LAK on r2SCAN geometries gives an O atom (bonded to 1 In and 2 Zn; 3.30 Å from the defect) at interstitial H (charge +1; as a hydroxyl; nearest metals Zn at 2.4 Å, In at 2.5 Å, In at 2.7 Å, In at 2.7 Å and Zn at 3.6 Å) in amorphous InGaZnO4 of low density (5.24 g/cm³) (remark: such values missed their lab check; a learned potential made the glass) a quadrupole coupling C_Q of ¹⁷O of 4.78 MHz.